Calculated properties

compound, system, method, remark, shortest bond length In-O [Å], longest bond length In-O [Å], bond length In-O (to the adsorbate) [Å]
bare amorphous InGaZnO4 substrate, "surface In atom (bonded to 4 O, and to O of the adsorbate; 1.1 Å below the adsorbate-free surface's top heavy atom) beside reacted HCOOH (split into CHO2 (on In and Zn) and H (on O)), 0.86 nm⁻² coverage", r²SCAN+rVV10, "one small patch, and a learned potential made the glass; other products may be lower", 1.98, 2.45, 2.20